Computed values

O interstitial in amorphous In<sub>2</sub>O<sub>3</sub> (site hosting a peroxo group at defect charge 0, one O bound to two In (2.21, 2.42 Å) and the other to three In (2.25, 2.32, 2.56 Å)) was studied in HSE06 (remark: a learned potential made the glass; not checked against measurements, and a related check on crystals missed; one site in one model), where its transition level above valence band (0/-2) equals 1.04 eV. Within HSE06, C<sub>Se</sub> in α-germanium monoselenide (remark: may be too deep; a charge may not be stable; a less sure level) is found to have a transition level above valence band (0/-1) of 0.29 eV. Within HISS, Ni<sub>Y</sub> in C-type yttria (6-coordinate Y site, mean Y–O bond length 2.28 Å, spin-only moments 1 μB (charge -2) and 0 μB (charge -3), charge -2 in a higher-lying local minimum) (remark: it has rearranged away from the named sites; this method missed its lab check) is found to have a transition level above valence band (-2/-3) of 6.13 eV and a transition level below conduction band (-2/-3) of 0.29 eV. Within HSE06, (NO)_Se defect in isolated 1L 1T-PtSe<sub>2</sub> (remark: such values missed their lab check) is found to have a transition level above valence band (+1/0) of 0.20 eV, a transition level below conduction band (+1/0) of 1.78 eV and a transition level relative to the vacuum level (+1/0) of -5.93 eV. Within DD-RSH-CAM, interstitial Ti in InAlP2 (space group P-4m2) (remark: a lower state may be missing; less sure for a partly filled d or f shell; this method missed its lab check) is found to have a transition level above valence band (+3/+2) of 0.64 eV, a transition level below conduction band (+3/+2) of 1.74 eV, a transition level above valence band (+2/+1) of 1.04 eV and a transition level below conduction band (+2/+1) of 1.34 eV. Si-for-Se substitution in a freestanding 1T-phase ZrSe<sub>2</sub> monolayer was studied in rev-vdW-DF2 (remark: a shallow level, mostly set by the cell's size; depends on the cell's size; such values missed their lab check), where its transition level above valence band (+2/+1) equals 0.07 eV, its transition level below conduction band (+2/+1) equals 0.39 eV and its transition level relative to the vacuum level (+2/+1) equals -5.69 eV. Within DD-r2SCAN, N<sub>O</sub> in m-zirconium dioxide (3-coordinate O site, mean O–Zr bond length 2.09 Å, spin-only moments 1 μB (charge +2) and 0 μB (charge +1), charge +1 in a higher-lying local minimum) (remark: it has rearranged away from the named sites; one charge is never the lowest (negative U)) is found to have a transition level above valence band (+2/+1) of 2.59 eV and a transition level below conduction band (+2/+1) of 3.42 eV. Co<sub>Y</sub> in YAG (yttrium aluminum garnet) (space group Ia-3d) was studied in DD-RSH-CAM (remark: less sure for a partly filled d or f shell; the host's gap may be too wide; this method missed its lab check), where its transition level above valence band (+1/0) equals 2.17 eV, its transition level below conduction band (+1/0) equals 5.91 eV, its transition level above valence band (0/-1) equals 2.76 eV and its transition level below conduction band (0/-1) equals 5.32 eV. Within r2SCAN with HSE06 band edges, Cr on Dy's site in Dy2O3 (space group Ia-3) (on the 8a site with 6 O neighbours at a mean 2.28 Å) (remark: less sure for a partly filled d or f shell; the host's gap may be too narrow; this method missed its lab check) is found to have a transition level above valence band (+2/+1) of 1.06 eV, a transition level below conduction band (+2/+1) of 4.39 eV, a transition level above valence band (+1/0) of 1.80 eV, a transition level below conduction band (+1/0) of 3.65 eV, a transition level above valence band (0/-1) of 4.61 eV and a transition level below conduction band (0/-1) of 0.85 eV. Within PBEsol on r2SCAN geometries, amorphous MgSiO<sub>3</sub> with one added Mo atom (energetically preferred site of each cell, arithmetic mean over cells) (remark: not checked against measurements; a learned potential made the glass) is found to have a transition level above valence band (+4/+3) of 0.59 eV, a transition level above valence band (+3/+1) of 2.26 eV and a transition level above valence band (+1/0) of 2.64 eV. Pb<sub>Zn</sub> in ZnO (zinc(II) oxide) (total magnetic moment 0 μB for q = +2 and 1 μB for q = +1) was studied in HSE06, where its transition level above valence band (+2/+1) equals 1.09 eV and its transition level below conduction band (+2/+1) equals 1.45 eV. Within G0W0 from r2SCAN + r2SCAN relaxation energies, Al<sub>i</sub> in Zn<sub>4</sub>SeS<sub>3</sub> (space group P-43m) (ordered alloy) (remark: a lower state may be missing; an unsure finite-size correction; the host's gap may be too narrow; the guest may have taken a host atom's site; not converged with the cell's size; not checked against measurements) is found to have a transition level above valence band (+3/+1) of 1.94 eV.